Simulation summary

Within derived from VASP (r2SCAN) and from the RPA on formation and cohesion (on r2SCAN's orbitals), BeOs$_{3}$Ti$_{4}$ (space group Im$\bar{3}$m) is found to have an excess of the RPA's formation energy over the functional's of 0.088 eV per atom. Within DFT-HSE06, RbS$_{3}$Sb (space group P2$_{1}$) is found to have a theoretical band gap of 2.5 eV. Ba2MnO3 (space group C2/c) was studied in DFT-HSE06, where its net moment equals 0.0 μB per atom. Within DFT-HSE06, AgF$_{5}$Fe (space group C2/c) is found to have a theoretical band gap of 2.9 eV. V2O3 (space group C2/c) was studied in r2SCAN+U, where its density equals 4.91 g/cm³. When V2O3 (karelianite, corundum type, R-3c) is measured, the density is 5.021 g/cm³ (from X-ray cell). La$_{2}$MgO$_{4}$ (space group Cmce) was studied in DFT-HSE06, where its volume equals 14 Å³ per atom. Ag$_{2}$MnS$_{4}$Sn (space group Pmn2$_{1}$) was studied in DFT-r2SCAN, where its largest atomic moment equals 4.18 μB, its magnetisation equals 0.00 T and its lead of parallel spins over the best other order equals -7 meV per magnetic atom. The (100) surface of Zr2S (space group Pnnm) was studied in DFT-PBEsol, where its work function equals 4.0 eV. The (001) facet of η-Mn$_{3}$N$_{2}$ was studied in DFT-r2SCAN, where its surface energy equals 1.2 J/m². Within r2SCAN+U, LiCr2Mo3O12 (space group P-1) is found to have a shear modulus of 34 GPa and a Young's modulus of 89 GPa. Within GW (G₀W₀@HSE06), K$_{2}$Se$_{5}$Sn$_{2}$ (space group C2/c) is found to have a theoretical band gap of 2.2 eV. Within DFT-r2SCAN, Au$_{3}$LaSr (space group Cmcm) is found to have a density of 10.27 g/cm³, an energy above competing phases of 44 meV/atom, a cohesive energy of 4.01 eV/atom and a states at Fermi level of 0.72 per eV per atom. Within DFT-r2SCAN, N$_{3}$Y$_{2}$Zr (space group P$\bar{3}$m1) is found to have an energy of formation of -2.0 eV per atom. Ba$_{3}$F$_{2}$O$_{5}$Y$_{2}$ (space group I4/mmm) was studied in AFQMC on cohesion (against r2SCAN), where its correction by AFQMC to the cohesive energy equals -0.04 eV per atom. The (001) facet of AsScTe (space group P4/nmm) was studied in r2SCAN+rVV10, where its surface energy equals 0.4 J/m². The (11-20) surface of GeTe2 (space group P-3m1) was studied in r2SCAN+rVV10, where its work function equals 5.1 eV.